Relaxed structures from a DFT study of a Ga vacancy near the interface of pseudomorphic Al0.25Ga0.75N on GaN(0001)

They can include metastable forms and reference structures, such as a clean host or a free molecule. Learned potentials proposed many of the starting structures, and made any amorphous part.

A periodic cell (Al20Ga139N160, charge +1, net moment 4 μB), relaxed in r2SCAN:
319
Lattice="12.7344 0 0 0 11.0283 0 0 0 25.7721" pbc="T T T"
N 6.355 1.845 0.706
N 9.54 1.834 0.665
N 12.716 1.797 0.708
N 3.155 1.856 0.671
N 4.764 4.606 0.703
N 7.946 4.597 0.706
N 11.108 4.599 0.706
N 0.005 7.324 0.668
N 3.194 7.348 0.704
N 6.366 7.356 0.662
N 9.549 7.352 0.707
N 1.592 10.098 0.706
N 4.77 10.114 0.709
N 7.956 10.109 0.708
N 11.132 10.093 0.709
Ga 1.589 0.903 1.35
Ga 4.774 0.919 1.341
Ga 7.95 0.917 1.337
Ga 12.678 3.638 1.26
Ga 9.519 3.657 1.349
Ga 4.788 6.447 1.343
Ga 7.95 6.44 1.338
Ga 11.138 6.442 1.347
Ga 3.187 9.198 1.348
Ga 6.366 9.186 1.338
Ga 12.729 9.184 1.336
Ga 11.104 0.897 1.351
Ga 3.249 3.649 1.374
Ga 6.369 3.673 1.351
Ga 1.605 6.521 1.362
Ga 9.538 9.185 1.353
N 0.015 3.683 3.223
N 1.592 0.914 3.291
N 4.769 0.922 3.289
N 7.955 0.921 3.29
N 11.135 0.919 3.293
N 3.188 3.674 3.298
N 6.365 3.678 3.296
N 9.549 3.671 3.292
N 1.593 6.436 3.292
N 4.781 6.436 3.292
N 7.957 6.434 3.29
N 11.142 6.435 3.29
N 3.183 9.189 3.296
N 6.365 9.19 3.29
N 9.547 9.19 3.3
N 12.732 9.185 3.287
Ga 0 1.837 3.916
Ga 3.181 1.825 3.945
Ga 6.365 1.838 3.937
Ga 9.544 1.835 3.942
Ga 1.59 4.595 3.921
Ga 4.787 4.606 3.946
Ga 7.959 4.599 3.938
Ga 11.144 4.596 3.914
Ga 3.198 7.357 3.942
Ga 6.372 7.356 3.94
Ga 9.546 7.353 3.937
Ga 12.723 7.356 3.942
Ga 1.589 10.102 3.938
Ga 4.777 10.109 3.935
Ga 7.956 10.111 3.936
Ga 11.14 10.106 3.937
N 0 1.844 5.866
N 3.183 1.839 5.886
N 6.366 1.839 5.885
N 9.55 1.838 5.886
N 1.59 4.594 5.868
N 4.776 4.596 5.887
N 7.96 4.596 5.885
N 11.149 4.592 5.865
N 0.002 7.352 5.884
N 3.184 7.352 5.886
N 6.368 7.353 5.887
N 9.552 7.351 5.885
N 1.591 10.109 5.884
N 4.775 10.11 5.884
N 7.959 10.11 5.885
N 11.144 10.109 5.884
Ga 1.588 0.92 6.524
Ga 4.777 0.919 6.53
Ga 7.958 0.918 6.53
Ga 11.144 0.92 6.522
Ga 0.001 3.676 6.525
Ga 3.182 3.678 6.526
Ga 6.37 3.675 6.531
Ga 9.554 3.677 6.522
Ga 1.592 6.431 6.525
Ga 4.778 6.435 6.532
Ga 7.96 6.434 6.53
Ga 11.143 6.43 6.523
Ga 0 9.191 6.529
Ga 3.184 9.193 6.53
Ga 6.368 9.192 6.529
Ga 9.551 9.191 6.529
N 1.591 0.92 8.472
N 4.776 0.92 8.477
N 7.96 0.92 8.477
N 11.146 0.92 8.472
N 0.002 3.677 8.474
N 3.183 3.678 8.473
N 6.369 3.677 8.48
N 9.554 3.678 8.472
N 1.593 6.432 8.473
N 4.776 6.434 8.478
N 7.961 6.434 8.477
N 11.144 6.431 8.472
N 0.001 9.19 8.476
N 3.184 9.191 8.479
N 6.368 9.191 8.477
N 9.552 9.191 8.479
Ga 0.001 1.838 9.118
Ga 3.183 1.839 9.115
Ga 6.369 1.837 9.12
Ga 9.553 1.839 9.114
Ga 1.594 4.596 9.119
Ga 4.775 4.596 9.119
Ga 7.963 4.596 9.118
Ga 11.143 4.596 9.118
Ga 0.001 7.351 9.115
Ga 3.184 7.351 9.119
Ga 6.369 7.353 9.118
Ga 9.553 7.351 9.118
Ga 1.591 10.111 9.118
Ga 4.778 10.111 9.12
Ga 7.96 10.111 9.12
Ga 11.145 10.111 9.118
N 0.002 1.837 11.07
N 3.185 1.839 11.064
N 6.369 1.836 11.072
N 9.554 1.839 11.064
N 1.596 4.597 11.07
N 4.775 4.597 11.07
N 7.965 4.596 11.07
N 11.143 4.597 11.069
N 0.002 7.353 11.064
N 3.185 7.35 11.07
N 6.37 7.353 11.066
N 9.554 7.35 11.07
N 1.591 10.112 11.07
N 4.779 10.111 11.071
N 7.96 10.111 11.071
N 11.147 10.112 11.07
Ga 1.595 0.921 11.712
Ga 4.775 0.921 11.711
Ga 7.964 0.921 11.712
Ga 11.143 0.921 11.713
Ga 0.002 3.677 11.702
Ga 3.185 3.675 11.712
Ga 6.37 3.677 11.7
Ga 9.554 3.675 11.712
Ga 1.592 6.435 11.712
Ga 4.779 6.435 11.711
Ga 7.961 6.435 11.711
Ga 11.147 6.434 11.712
Ga 0.002 9.189 11.711
Ga 3.185 9.191 11.7
Ga 6.37 9.19 11.711
Ga 9.553 9.191 11.701
N 0.003 3.677 13.647
N 6.371 3.677 13.646
N 3.185 9.192 13.645
N 9.554 9.191 13.646
N 1.624 0.938 13.67
N 4.746 0.938 13.669
N 7.994 0.938 13.67
N 11.115 0.938 13.671
N 3.186 3.641 13.67
N 9.555 3.641 13.671
N 1.563 6.451 13.669
N 4.809 6.452 13.668
N 7.932 6.452 13.669
N 11.177 6.451 13.67
N 0.002 9.155 13.67
N 6.37 9.156 13.668
Ga 0.003 1.84 14.289
Al 3.185 1.839 14.274
Ga 6.37 1.839 14.284
Al 9.555 1.839 14.276
Ga 1.594 4.595 14.287
Ga 4.779 4.596 14.284
Ga 7.963 4.596 14.286
Ga 11.146 4.596 14.288
Al 0.003 7.353 14.274
Ga 3.186 7.354 14.284
Al 6.371 7.353 14.271
Ga 9.555 7.353 14.287
Ga 1.594 10.11 14.286
Ga 4.778 10.11 14.284
Ga 7.963 10.11 14.285
Ga 11.145 10.111 14.287
N 3.185 1.838 16.169
N 9.556 1.84 16.172
N 0.003 1.876 16.247
N 6.371 1.874 16.24
N 1.563 4.577 16.244
N 4.81 4.578 16.241
N 7.934 4.578 16.243
N 11.179 4.577 16.246
N 0.003 7.353 16.168
N 3.187 7.39 16.239
N 6.373 7.354 16.164
N 9.556 7.389 16.244
N 1.625 10.094 16.242
N 4.748 10.092 16.24
N 7.994 10.093 16.242
N 11.115 10.094 16.245
Ga 1.599 0.923 16.847
Ga 4.773 0.923 16.841
Ga 7.968 0.923 16.844
Ga 11.142 0.924 16.85
Al 0.004 3.677 16.846
Ga 3.187 3.67 16.843
Al 6.372 3.676 16.837
Ga 9.556 3.671 16.849
Ga 1.59 6.438 16.843
Ga 4.786 6.44 16.838
Ga 7.957 6.438 16.842
Ga 11.153 6.436 16.847
Ga 0.003 9.184 16.845
Al 3.186 9.192 16.838
Ga 6.37 9.184 16.842
Al 9.554 9.191 16.841
N 0.006 3.678 18.745
N 6.375 3.676 18.729
N 3.186 9.194 18.73
N 9.555 9.191 18.735
N 1.622 0.938 18.81
N 4.746 0.939 18.799
N 7.995 0.94 18.803
N 11.117 0.94 18.814
N 3.188 3.64 18.803
N 9.559 3.641 18.813
N 11.179 6.448 18.809
N 1.564 6.453 18.8
N 4.815 6.457 18.793
N 7.93 6.454 18.801
N 0.003 9.151 18.802
N 6.37 9.155 18.8
Ga 0.004 1.849 19.416
Al 3.187 1.836 19.396
Ga 6.369 1.846 19.401
Al 9.552 1.838 19.404
Ga 1.596 4.6 19.403
Ga 4.791 4.599 19.389
Ga 7.957 4.595 19.4
Ga 11.157 4.592 19.414
Al 0.006 7.351 19.405
Ga 3.19 7.361 19.401
Al 6.371 7.355 19.399
Ga 9.554 7.359 19.402
Ga 1.6 10.102 19.406
Ga 4.772 10.107 19.402
Ga 7.967 10.107 19.401
Ga 11.142 10.103 19.404
N 3.182 1.832 21.285
N 9.55 1.837 21.297
N 4.822 4.586 21.344
N 0.001 7.348 21.289
N 3.198 7.393 21.349
N 6.375 7.356 21.291
N 0.003 1.892 21.402
N 6.365 1.879 21.365
N 1.575 4.583 21.374
N 7.932 4.578 21.363
N 11.195 4.569 21.399
N 9.554 7.389 21.365
N 1.624 10.086 21.37
N 4.745 10.093 21.363
N 7.993 10.093 21.363
N 11.113 10.089 21.366
Ga 3.195 3.678 21.927
Ga 1.606 0.915 21.959
Ga 4.767 0.922 21.962
Ga 7.959 0.922 21.962
Ga 11.129 0.916 21.956
Al 0.04 3.698 21.958
Al 6.368 3.68 21.958
Ga 9.548 3.666 21.954
Ga 1.6 6.446 22.008
Ga 4.785 6.444 21.954
Ga 7.955 6.44 21.96
Ga 11.157 6.447 21.96
Ga 0.002 9.17 21.971
Al 3.189 9.184 21.966
Ga 6.368 9.185 21.959
Al 9.549 9.191 21.959
N 3.404 3.514 23.832
N 1.619 0.919 23.928
N 4.739 0.933 23.929
N 7.982 0.94 23.925
N 11.075 0.92 23.92
N 9.528 3.626 23.92
N 6.373 3.679 23.858
N 4.823 6.464 23.919
N 7.924 6.455 23.924
N 11.169 6.458 23.926
N 1.568 6.59 23.884
N 3.204 9.201 23.863
N 6.37 9.153 23.922
N 9.536 9.189 23.857
N 12.711 9.153 23.936
N 12.72 3.649 23.963
Ga 12.71 1.692 24.547
Al 3.17 1.8 24.547
Ga 6.357 1.847 24.519
Al 9.53 1.831 24.538
Ga 4.794 4.628 24.519
Ga 7.936 4.602 24.523
Ga 11.02 4.653 24.545
Al 0.026 7.328 24.525
Ga 3.169 7.335 24.501
Al 6.369 7.36 24.53
Ga 9.539 7.369 24.523
Ga 1.6 10.065 24.516
Ga 4.777 10.1 24.522
Ga 7.954 10.11 24.523
Ga 11.119 10.082 24.525
N 0.776 4.12 24.912

A periodic cell (Al20Ga139N160, charge +1), relaxed in r2SCAN:
319
Lattice="12.7344 0 0 0 11.0283 0 0 0 25.7721" pbc="T T T"
N -0.001 1.829 0.718
N 3.183 1.824 0.674
N 6.367 1.841 0.71
N 9.55 1.84 0.665
N 4.786 4.599 0.716
N 7.957 4.597 0.71
N 11.135 4.6 0.718
N 3.192 7.359 0.716
N 6.366 7.352 0.666
N 9.549 7.355 0.712
N 12.722 7.358 0.674
N 1.592 10.106 0.713
N 4.777 10.106 0.711
N 7.96 10.109 0.71
N 11.136 10.108 0.711
N 1.594 4.596 0.944
Ga 4.782 0.914 1.348
Ga 7.964 0.921 1.341
Ga 11.125 0.916 1.347
Ga 3.228 3.643 1.345
Ga 9.54 3.667 1.347
Ga 7.952 6.438 1.345
Ga 1.585 6.488 1.345
Ga 6.371 9.183 1.344
Ga 1.595 0.915 1.357
Ga 6.377 3.673 1.358
Ga 12.691 3.652 1.356
Ga 4.787 6.44 1.356
Ga 11.138 6.44 1.358
Ga 3.187 9.2 1.36
Ga 9.545 9.19 1.356
Ga 12.728 9.196 1.35
N 1.593 0.918 3.301
N 4.775 0.919 3.296
N 7.96 0.92 3.293
N 11.138 0.919 3.296
N 3.189 3.67 3.299
N 6.368 3.676 3.303
N 9.549 3.674 3.296
N 12.728 3.673 3.305
N 1.589 6.442 3.299
N 4.777 6.435 3.301
N 7.956 6.434 3.296
N 11.141 6.435 3.302
N 3.184 9.191 3.304
N 6.367 9.188 3.295
N 9.549 9.19 3.303
N 12.732 9.19 3.297
Ga 3.185 1.831 3.947
Ga 6.369 1.837 3.94
Ga 9.548 1.838 3.944
Ga 12.732 1.831 3.944
Ga 1.592 4.596 3.935
Ga 4.78 4.597 3.944
Ga 7.959 4.597 3.941
Ga 11.135 4.598 3.944
Ga 3.188 7.355 3.944
Ga 6.369 7.354 3.945
Ga 9.546 7.354 3.942
Ga 12.728 7.356 3.948
Ga 1.59 10.107 3.944
Ga 4.778 10.109 3.942
Ga 7.957 10.111 3.939
Ga 11.139 10.11 3.942
N -0.001 1.837 5.891
N 3.183 1.838 5.893
N 6.367 1.838 5.889
N 9.55 1.838 5.891
N 1.591 4.595 5.884
N 4.775 4.595 5.891
N 7.959 4.595 5.89
N 11.141 4.595 5.891
N -0.001 7.352 5.893
N 3.183 7.352 5.891
N 6.367 7.352 5.893
N 9.549 7.352 5.891
N 1.591 10.109 5.892
N 4.775 10.109 5.891
N 7.958 10.11 5.889
N 11.142 10.109 5.891
Ga 1.591 0.918 6.533
Ga 4.776 0.918 6.532
Ga 7.958 0.918 6.532
Ga 11.14 0.918 6.533
Ga -0.001 3.676 6.531
Ga 3.182 3.677 6.531
Ga 6.367 3.675 6.532
Ga 9.549 3.676 6.533
Ga 1.591 6.432 6.532
Ga 4.775 6.433 6.533
Ga 7.958 6.433 6.533
Ga 11.14 6.433 6.533
Ga 3.183 9.191 6.534
Ga 6.367 9.191 6.532
Ga 9.549 9.191 6.532
Ga 12.733 9.191 6.534
N 1.59 0.919 8.482
N 4.774 0.919 8.482
N 7.957 0.919 8.482
N 11.142 0.919 8.482
N -0.001 3.676 8.483
N 3.182 3.676 8.481
N 6.366 3.676 8.484
N 9.55 3.676 8.482
N 1.591 6.432 8.481
N 4.774 6.433 8.482
N 7.958 6.433 8.483
N 11.141 6.433 8.482
N 3.182 9.19 8.485
N 6.366 9.19 8.482
N 9.549 9.19 8.484
N 12.733 9.19 8.483
Ga -0.001 1.837 9.122
Ga 3.183 1.838 9.119
Ga 6.366 1.836 9.122
Ga 9.55 1.838 9.12
Ga 1.592 4.595 9.122
Ga 4.773 4.595 9.122
Ga 7.959 4.596 9.122
Ga 11.14 4.595 9.122
Ga -0.001 7.352 9.12
Ga 3.182 7.35 9.122
Ga 6.366 7.352 9.12
Ga 9.55 7.351 9.122
Ga 1.59 10.11 9.122
Ga 4.776 10.11 9.122
Ga 7.957 10.11 9.122
Ga 11.142 10.11 9.122
N -0.001 1.835 11.075
N 3.182 1.838 11.07
N 6.366 1.835 11.075
N 9.55 1.838 11.07
N 1.593 4.596 11.075
N 4.772 4.596 11.075
N 7.96 4.596 11.075
N 11.139 4.596 11.075
N 3.182 7.349 11.075
N 9.55 7.349 11.075
N -0.001 7.352 11.07
N 6.366 7.352 11.07
N 1.588 10.111 11.075
N 4.777 10.11 11.075
N 7.955 10.11 11.075
N 11.144 10.11 11.075
Ga 1.592 0.92 11.713
Ga 4.773 0.92 11.713
Ga 7.959 0.919 11.713
Ga 11.14 0.92 11.713
Ga 3.182 3.674 11.713
Ga 6.366 3.676 11.702
Ga 9.55 3.674 11.713
Ga 12.733 3.676 11.703
Ga 1.589 6.434 11.713
Ga 4.776 6.434 11.713
Ga 7.956 6.434 11.712
Ga 11.143 6.434 11.713
Ga 3.183 9.19 11.702
Ga 6.366 9.188 11.713
Ga 9.549 9.19 11.702
Ga 12.733 9.188 11.713
N 6.365 3.676 13.649
N 12.733 3.676 13.65
N 3.182 9.19 13.649
N 9.549 9.19 13.648
N 1.621 0.937 13.673
N 4.743 0.936 13.672
N 7.988 0.937 13.672
N 11.11 0.937 13.672
N 3.182 3.64 13.673
N 9.549 3.64 13.672
N 1.559 6.45 13.673
N 4.805 6.451 13.673
N 7.926 6.451 13.671
N 11.172 6.451 13.673
N 6.366 9.154 13.672
N 12.733 9.154 13.672
Al 3.183 1.838 14.273
Ga 6.366 1.838 14.285
Al 9.549 1.837 14.273
Ga 12.733 1.838 14.286
Ga 1.59 4.594 14.286
Ga 4.774 4.594 14.285
Ga 7.957 4.595 14.284
Ga 11.141 4.594 14.286
Al -0.001 7.352 14.273
Ga 3.182 7.352 14.285
Al 6.366 7.352 14.273
Ga 9.549 7.353 14.284
Ga 1.591 10.108 14.284
Ga 4.774 10.108 14.285
Ga 7.958 10.109 14.286
Ga 11.14 10.108 14.285
N 3.183 1.838 16.169
N 9.549 1.837 16.168
N 6.366 1.873 16.243
N 12.733 1.873 16.245
N 1.559 4.577 16.246
N 4.805 4.576 16.244
N 7.926 4.577 16.242
N 11.172 4.577 16.245
N -0.001 7.352 16.169
N 3.182 7.387 16.244
N 6.367 7.352 16.168
N 9.548 7.388 16.242
N 1.621 10.09 16.242
N 4.743 10.091 16.243
N 7.988 10.091 16.244
N 11.11 10.09 16.243
Ga 1.597 0.92 16.838
Ga 4.77 0.921 16.841
Ga 7.963 0.922 16.843
Ga 11.133 0.921 16.84
Ga 3.183 3.668 16.841
Al 6.367 3.675 16.838
Ga 9.547 3.668 16.84
Al 12.732 3.675 16.839
Ga 1.584 6.437 16.841
Ga 4.782 6.437 16.839
Ga 7.952 6.436 16.842
Ga 11.145 6.438 16.838
Al 3.182 9.191 16.837
Ga 6.366 9.183 16.843
Al 9.548 9.19 16.839
Ga 12.732 9.184 16.841
N 6.367 3.675 18.732
N 12.733 3.676 18.738
N 3.182 9.191 18.732
N 9.548 9.19 18.733
N 1.624 0.934 18.799
N 4.743 0.937 18.802
N 7.99 0.938 18.804
N 11.105 0.936 18.8
N 3.182 3.637 18.807
N 9.547 3.637 18.8
N 1.558 6.452 18.807
N 4.81 6.453 18.799
N 7.925 6.452 18.803
N 11.171 6.454 18.798
N 6.366 9.152 18.803
N 12.732 9.153 18.802
Al 3.183 1.832 19.394
Ga 6.366 1.843 19.402
Al 9.548 1.838 19.401
Ga 12.732 1.835 19.389
Ga 1.587 4.592 19.389
Ga 4.785 4.594 19.393
Ga 7.952 4.592 19.401
Ga 11.139 4.596 19.389
Ga 3.188 7.361 19.393
Al 6.368 7.353 19.401
Ga 9.547 7.36 19.401
Al 12.728 7.354 19.394
Ga 1.596 10.103 19.401
Ga 4.77 10.105 19.401
Ga 7.963 10.107 19.402
Ga 11.133 10.105 19.4
N 3.18 1.831 21.286
N 9.551 1.84 21.295
N 6.367 7.353 21.294
N 12.727 7.352 21.286
N 0.001 1.867 21.351
N 6.364 1.876 21.366
N 1.56 4.576 21.382
N 4.81 4.58 21.355
N 7.924 4.577 21.364
N 11.169 4.582 21.351
N 3.188 7.389 21.355
N 9.549 7.391 21.365
N 1.623 10.086 21.366
N 4.741 10.088 21.364
N 7.99 10.092 21.365
N 11.107 10.09 21.363
Ga 3.185 3.667 21.928
Al 12.726 3.671 21.911
Ga 1.584 6.438 21.928
Ga 1.597 0.918 21.959
Ga 4.769 0.919 21.96
Ga 7.964 0.923 21.965
Ga 11.134 0.921 21.959
Al 6.366 3.676 21.962
Ga 9.548 3.67 21.959
Ga 4.784 6.438 21.958
Ga 7.951 6.437 21.962
Ga 11.144 6.438 21.959
Al 3.183 9.188 21.962
Ga 6.368 9.184 21.962
Al 9.547 9.191 21.964
Ga 12.729 9.183 21.96
N 12.533 3.56 23.792
N 1.625 0.927 23.926
N 4.75 0.926 23.923
N 7.995 0.942 23.925
N 11.103 0.936 23.923
N 3.397 3.509 23.854
N 9.544 3.639 23.923
N 6.375 3.675 23.861
N 4.819 6.457 23.924
N 7.922 6.454 23.924
N 11.165 6.458 23.925
N 1.553 6.7 23.854
N 6.372 9.149 23.924
N 3.188 9.195 23.862
N 9.546 9.192 23.861
N 12.723 9.161 23.924
Ga 6.371 1.841 24.531
Al 9.549 1.841 24.539
Ga 7.955 4.601 24.533
Al 6.377 7.358 24.541
Ga 9.536 7.364 24.533
Ga 1.592 10.093 24.534
Ga 4.786 10.098 24.534
Ga 7.962 10.112 24.53
Ga 11.122 10.11 24.533
Ga 0.008 1.796 24.554
Al 3.184 1.77 24.564
Ga 4.816 4.623 24.552
Ga 11.111 4.625 24.555
Ga 3.229 7.371 24.552
Al 12.674 7.383 24.565

A periodic cell (Al20Ga139N160, charge -3), relaxed in r2SCAN:
319
Lattice="12.7344 0 0 0 11.0283 0 0 0 25.7721" pbc="T T T"
N 3.189 1.82 0.679
N 6.367 1.842 0.723
N 9.547 1.841 0.679
N 12.729 1.827 0.726
N 4.786 4.596 0.723
N 7.955 4.597 0.733
N 11.133 4.598 0.727
N 3.191 7.362 0.723
N 6.368 7.351 0.681
N 9.546 7.354 0.727
N 12.721 7.365 0.679
N 1.592 10.105 0.723
N 4.781 10.104 0.733
N 7.959 10.109 0.726
N 11.13 10.108 0.733
N 1.588 4.593 0.962
Ga 1.596 0.927 1.323
Ga 4.765 0.923 1.33
Ga 7.962 0.928 1.33
Ga 11.142 0.927 1.329
Ga 0.024 3.689 1.306
Ga 3.155 3.683 1.282
Ga 6.357 3.682 1.341
Ga 9.557 3.678 1.329
Ga 1.585 6.405 1.282
Ga 4.766 6.428 1.326
Ga 7.952 6.435 1.336
Ga 11.158 6.43 1.328
Ga 3.18 9.182 1.339
Ga 6.365 9.18 1.337
Ga 9.549 9.188 1.348
Ga 12.733 9.181 1.329
N 1.593 0.918 3.304
N 4.78 0.914 3.304
N 7.959 0.919 3.302
N 11.132 0.915 3.304
N 3.215 3.654 3.317
N 6.372 3.675 3.312
N 9.543 3.674 3.304
N 12.7 3.657 3.328
N 4.778 6.435 3.305
N 7.956 6.435 3.307
N 11.141 6.436 3.306
N 1.588 6.472 3.317
N 3.186 9.197 3.311
N 6.369 9.185 3.306
N 9.546 9.188 3.314
N 12.728 9.196 3.304
Ga 1.592 4.596 3.815
Ga 3.186 1.84 3.923
Ga 6.365 1.839 3.92
Ga 9.551 1.84 3.924
Ga 12.73 1.838 3.92
Ga 4.771 4.59 3.92
Ga 7.958 4.594 3.922
Ga 11.142 4.591 3.922
Ga 6.362 7.348 3.927
Ga 9.552 7.348 3.924
Ga 0.003 7.355 3.924
Ga 3.177 7.353 3.919
Ga 1.59 10.112 3.917
Ga 4.775 10.109 3.921
Ga 7.957 10.11 3.924
Ga 11.141 10.111 3.921
N 3.183 1.83 5.898
N 6.367 1.838 5.892
N 9.548 1.838 5.894
N 12.732 1.83 5.896
N 1.591 4.595 5.854
N 4.78 4.598 5.897
N 7.958 4.595 5.894
N 11.135 4.598 5.897
N 3.188 7.355 5.896
N 6.368 7.353 5.896
N 9.547 7.353 5.894
N 12.727 7.355 5.899
N 1.59 10.107 5.891
N 4.777 10.109 5.893
N 7.957 10.11 5.893
N 11.139 10.109 5.893
Ga 1.59 0.916 6.513
Ga 4.774 0.919 6.514
Ga 7.957 0.92 6.515
Ga 11.142 0.919 6.514
Ga 0.008 3.681 6.489
Ga 3.173 3.681 6.489
Ga 6.365 3.677 6.515
Ga 9.55 3.677 6.515
Ga 1.591 6.422 6.489
Ga 4.774 6.433 6.514
Ga 7.958 6.432 6.515
Ga 11.141 6.433 6.514
Ga 3.182 9.189 6.513
Ga 6.366 9.19 6.515
Ga 9.549 9.19 6.515
Ga 12.733 9.19 6.513
N 1.59 0.918 8.479
N 4.776 0.918 8.479
N 7.957 0.918 8.479
N 11.139 0.918 8.48
N -0.001 3.676 8.469
N 3.182 3.676 8.467
N 6.367 3.675 8.482
N 9.548 3.675 8.48
N 1.591 6.432 8.467
N 4.775 6.433 8.48
N 7.958 6.433 8.48
N 11.139 6.434 8.48
N 3.183 9.191 8.481
N 6.366 9.19 8.479
N 9.549 9.19 8.482
N 12.733 9.192 8.479
Ga -0.001 1.84 9.101
Ga 3.182 1.841 9.099
Ga 6.366 1.836 9.109
Ga 9.549 1.838 9.107
Ga 1.592 4.595 9.097
Ga 4.77 4.594 9.102
Ga 7.959 4.595 9.109
Ga 11.143 4.594 9.102
Ga 3.18 7.349 9.101
Ga 0.001 7.35 9.099
Ga 6.365 7.352 9.107
Ga 9.55 7.35 9.109
Ga 1.589 10.11 9.107
Ga 4.775 10.11 9.108
Ga 7.957 10.11 9.109
Ga 11.143 10.11 9.108
N 3.183 1.838 11.058
N 6.367 1.835 11.068
N 9.549 1.837 11.063
N 12.733 1.835 11.063
N 1.593 4.596 11.061
N 4.772 4.596 11.064
N 7.96 4.596 11.069
N 11.139 4.596 11.064
N 3.182 7.349 11.063
N 9.549 7.35 11.069
N -0.001 7.352 11.058
N 6.367 7.352 11.063
N 1.588 10.11 11.067
N 4.777 10.11 11.068
N 7.955 10.111 11.069
N 11.143 10.11 11.068
Ga 1.592 0.92 11.702
Ga 4.772 0.92 11.705
Ga 7.959 0.92 11.708
Ga 11.141 0.92 11.705
Ga 0 3.676 11.69
Ga 3.182 3.674 11.701
Ga 6.365 3.676 11.694
Ga 9.55 3.674 11.705
Ga 1.589 6.433 11.701
Ga 4.775 6.433 11.703
Ga 7.956 6.434 11.707
Ga 11.144 6.433 11.703
Ga -0.001 9.187 11.704
Ga 3.182 9.189 11.693
Ga 6.366 9.188 11.707
Ga 9.55 9.19 11.696
N 6.366 3.675 13.639
N 12.733 3.676 13.635
N 3.183 9.19 13.637
N 9.549 9.191 13.641
N 1.622 0.937 13.659
N 4.744 0.936 13.662
N 7.989 0.936 13.665
N 11.11 0.936 13.662
N 3.183 3.639 13.659
N 9.549 3.639 13.662
N 1.56 6.451 13.658
N 4.806 6.451 13.661
N 7.927 6.451 13.664
N 11.172 6.451 13.661
N 6.367 9.154 13.664
N 12.732 9.154 13.66
Ga -0.001 1.838 14.286
Al 3.183 1.838 14.272
Ga 6.366 1.838 14.289
Al 9.55 1.838 14.274
Ga 1.59 4.594 14.284
Ga 4.774 4.594 14.287
Ga 7.957 4.594 14.289
Ga 11.142 4.594 14.286
Al 0 7.352 14.271
Ga 3.182 7.352 14.286
Al 6.366 7.352 14.274
Ga 9.55 7.353 14.288
Ga 1.591 10.108 14.285
Ga 4.773 10.108 14.289
Ga 7.958 10.109 14.292
Ga 11.141 10.108 14.288
N 3.184 1.837 16.156
N 9.549 1.837 16.16
N 6.367 1.874 16.236
N 12.733 1.873 16.232
N 1.56 4.576 16.228
N 4.806 4.576 16.232
N 7.926 4.577 16.235
N 11.172 4.577 16.232
N -0.001 7.353 16.155
N 3.183 7.388 16.231
N 6.367 7.353 16.16
N 9.548 7.389 16.235
N 1.622 10.089 16.23
N 4.744 10.091 16.235
N 7.989 10.092 16.24
N 11.11 10.091 16.235
Al 0.001 3.676 16.848
Al 3.182 9.189 16.85
Ga 1.598 0.92 16.853
Ga 4.767 0.923 16.858
Ga 7.965 0.925 16.862
Ga 11.135 0.923 16.858
Ga 3.181 3.668 16.856
Al 6.365 3.676 16.851
Ga 9.55 3.668 16.857
Ga 1.584 6.435 16.856
Ga 4.78 6.436 16.855
Ga 7.951 6.437 16.858
Ga 11.149 6.438 16.852
Ga 0 9.182 16.857
Ga 6.365 9.182 16.86
Al 9.55 9.19 16.853
N 0 3.675 18.721
N 6.367 3.675 18.729
N 3.182 9.191 18.727
N 9.549 9.191 18.734
N 1.626 0.933 18.79
N 4.743 0.937 18.798
N 7.991 0.94 18.807
N 11.106 0.937 18.797
N 3.183 3.636 18.791
N 9.548 3.636 18.797
N 1.557 6.452 18.79
N 4.81 6.453 18.791
N 7.925 6.452 18.801
N 11.173 6.455 18.788
N 6.366 9.152 18.803
N 12.733 9.153 18.797
Ga 0.003 1.846 19.423
Al 3.18 1.839 19.423
Ga 6.362 1.848 19.433
Al 9.553 1.841 19.428
Ga 1.585 4.591 19.442
Ga 4.776 4.591 19.43
Ga 7.951 4.589 19.431
Ga 11.152 4.593 19.422
Al 0.001 7.349 19.421
Al 6.364 7.35 19.423
Ga 3.181 7.356 19.43
Ga 9.553 7.358 19.428
Ga 1.598 10.104 19.433
Ga 4.763 10.105 19.431
Ga 7.964 10.106 19.43
Ga 11.139 10.107 19.433
N 3.177 1.825 21.284
N 9.553 1.843 21.305
N 0.005 1.862 21.347
N 11.169 4.586 21.346
N 6.37 7.355 21.299
N 12.722 7.351 21.282
N 6.363 1.879 21.376
N 1.556 4.573 21.36
N 4.811 4.583 21.353
N 7.926 4.575 21.371
N 3.192 7.387 21.353
N 9.546 7.394 21.37
N 1.623 10.078 21.373
N 4.741 10.089 21.371
N 7.99 10.095 21.374
N 11.107 10.092 21.372
Ga 1.6 0.923 21.993
Ga 4.749 0.931 22.004
Ga 7.966 0.934 21.994
Ga 11.15 0.934 22.007
Al 0.004 3.676 22.027
Al 6.353 3.685 22
Ga 9.567 3.678 22.008
Ga 4.772 6.431 21.99
Ga 7.95 6.435 21.989
Ga 11.159 6.434 21.989
Ga 0 9.162 22.003
Al 3.18 9.173 22
Ga 6.361 9.181 21.99
Al 9.552 9.192 21.99
Ga 3.162 3.672 22.057
Ga 1.58 6.416 22.057
N 12.567 3.575 23.805
N 1.628 0.923 23.937
N 4.764 0.901 23.948
N 7.991 0.941 23.943
N 11.085 0.916 23.947
N 3.349 3.526 23.888
N 9.524 3.649 23.949
N 6.394 3.689 23.879
N 4.818 6.457 23.934
N 7.923 6.457 23.94
N 11.167 6.461 23.935
N 1.547 6.651 23.887
N 6.378 9.139 23.94
N 3.209 9.21 23.88
N 9.537 9.183 23.876
N 12.698 9.18 23.947
Ga 0.015 1.89 24.526
Al 3.187 1.858 24.534
Ga 6.352 1.86 24.527
Al 9.558 1.853 24.54
Ga 4.728 4.577 24.522
Ga 7.954 4.593 24.541
Ga 11.203 4.579 24.527
Al 0.023 7.345 24.535
Ga 3.145 7.324 24.522
Al 6.36 7.342 24.547
Ga 9.556 7.348 24.536
Ga 1.595 10.096 24.526
Ga 4.777 10.097 24.542
Ga 7.96 10.11 24.536
Ga 11.125 10.115 24.541
